| formula | system | theory | remark | per-cell gain in infrared absorption intensity, given as that of one equally tall line [km/mol] |
|---|---|---|---|---|
| fully H-covered Ge(111) surface (one terminal H per first-layer Ge) | gain peak (mostly the antisymmetric deformation of CH3 bonded to Si) in the infrared difference spectrum (after less before, reacting groups only, field normal to the surface, 20 cm-1 line width) of the step Ge-H* + SiMe3(NMe2) → Ge-SiMe3* + HNMe2, computational cell 1.2 nm² in area | r2SCAN+rVV10 | not checked against measurements; the product may have lower forms | 3.6 |
| uncovered (110) face of molybdenum | gain peak (mostly the C-H stretch of CH3 bonded to C; the lower in wavenumber of 2 such) in the infrared difference spectrum (after less before, reacting groups only, field normal to the surface, 20 cm-1 line width) of the step SiH3(NiPr2) → SiH3* + NiPr2*, computational cell 1.1 nm² in area | r2SCAN+rVV10 | not checked against measurements; the product may have lower forms | 4.2 |
| α-cristobalite SiO2(101) surface with 4.9 single silanol groups per nm² | gain peak (mostly the O-H stretch of hydrogen-bonded OH bonded to Si; the lower in wavenumber of 2 such) in the infrared difference spectrum (after less before, reacting groups only, field normal to the surface, 20 cm-1 line width) of the step O-MoCl4* + H2O → O-MoCl3(OH)* + HCl (earlier: MoCl5 binds at O-H and loses Cl as HCl), computational cell 1.6 nm² in area | r2SCAN+rVV10 | not checked against measurements; the product may have lower forms | 84 |
| hydroxylated α-Al2O3(0001) surface with 15.3 bridging OH groups per nm² | gain peak (mostly the antisymmetric deformation of CH3 bonded to Si) in the infrared difference spectrum (after less before, reacting groups only, field normal to the surface, 20 cm-1 line width) of the step O-H* + O-SiMe2(NMe2)* → (O)2SiMe2* + HNMe2 (earlier: SiMe2(NMe2)2 binds at O-H and loses NMe2 as HNMe2), computational cell 1.4 nm² in area | r2SCAN+rVV10 | not checked against measurements; the product may have lower forms | 2.4 |